DFT results

## an N vacancy near the interface of SiO2 on Si3N4 (model 2), 6.3 Å into the amorphous Si3N4 from interface 2, at a site bonded to 3 Si
HISS results
remark: one site in one model; the same calculation in HSE06 missed its lab check
(+2/+1) charge transition level above the VBM of amorphous Si3N4: 1.47 eV
(+1/0) charge transition level above the VBM of amorphous Si3N4: 1.96 eV
(0/-1) charge transition level above the VBM of amorphous Si3N4: 3.25 eV